First-principles data

Within DFT-r2SCAN, W on In's site with added H near the interface of amorphous HfO2 on amorphous In3GaZn2O8 (1.3 Å into the amorphous In3GaZn2O8 from interface 1) (remark: one site in one model; includes a wider rearrangement of the stack; its depth differs with its charge; not checked against measurements) is found to have an E_bind (> 0 if bound) relative to interstitial H 6.3 Å into amorphous In3GaZn2O8, EF at VBM (a-In3GaZn2O8) of 0.04 eV, a binding energy of H relative to interstitial H at 6.3 Å into the amorphous In3GaZn2O8, positive for bound, EF at the a-In3GaZn2O8 midgap of 0.04 eV and an E_bind (> 0 if bound) relative to interstitial H 6.3 Å into amorphous In3GaZn2O8, EF at CBM (a-In3GaZn2O8) of 0.04 eV.